Formula	Method	Remark	d(Ta–N) at the transition state for the bond being cleaved [Å]	Modulus of the imaginary harmonic frequency of the transition structure on a rigid slab [cm^-1]	net charge on the adsorbate at the saddle point (Bader partitioning) [e]	ZPE(TS) − ZPE(reactant state) [eV]
reaction Ta(N(CH3)2)3N* → Ta(N(CH3)2)3* + N* on N-terminated ε-TaN(10-11)	rev-vdW-DF2	a lower path, on which other bonds change too, may exist	3.33	22	-0.59	0.03